Computed values

When W on the Mo site in ZrMoS4 (P-6m2) (substitution level 1/4) is calculated with GGA-PBEsol, the density of states within about 0.4 eV of the Fermi energy is 0.189 states/eV per atom.
When Nb on the Zr site (site 2 of 4) in HfZr7N8 (C2/m) (substitution level 1/14) is calculated with GGA-PBE, the density of states within about 0.4 eV of the Fermi energy is 0.345 states/eV per atom.
We ran LAK on In substituting for Sn (site 2 of 4) in La3Sn7 (Cmmm) (14.3% In) and found that its density of states within about 0.4 eV of the Fermi energy is 0.510 states/eV per atom.
When Mo3Fe3N (Fd-3m) is calculated with r²SCAN+rVV10 (remark: not the ground state), the density of states within about 0.4 eV of the Fermi energy is 0.734 states/eV per atom, the spin polarisation of the electronic states near the Fermi level is -0.75 % and the highest spin magnetic moment among all atomic sites is 2.516 Bohr magnetons.